Simulation summary

When orthorhombic Nb3Mn (No. 65) is calculated with r2SCAN, the bulk modulus is 154 GPa.
We ran r²SCAN+U on orthorhombic Cu3O2 (No. 65) and found that its bulk modulus is 85 GPa.
When monoclinic LiMgZnTa2N5 (No. 9) is calculated with r2SCAN, the bulk modulus is 115 GPa.
When TaWNi6 (Pmm2) is calculated with r2SCAN, the bulk modulus is 258 GPa.
We ran r2SCAN on orthorhombic YFeC2 (No. 38) and found that its bulk modulus is 153 GPa.
We ran r²SCAN+U on hexagonal MnFe3In4O12 (No. 187) and found that its bulk modulus is 188 GPa.
When cubic magnesium telluride (No. 223) is calculated with r²SCAN+rVV10, the bulk modulus is 30 GPa.
We ran r2SCAN on trigonal Pd2In3 (No. 164) and found that its bulk modulus is 106 GPa.
We ran r2SCAN on orthorhombic NaCdAs (No. 62) and found that its bulk modulus is 45 GPa.
We ran r2SCAN on BiI3-type arsenic(III) iodide and found that its bulk modulus is 5 GPa.
When DyPtAu (P-62m) is calculated with r2SCAN, the bulk modulus is 129 GPa.
We ran r²SCAN+rVV10 on Ba2Hg6Sc3CrOs4O24 (R-3) and found that its bulk modulus is 189 GPa.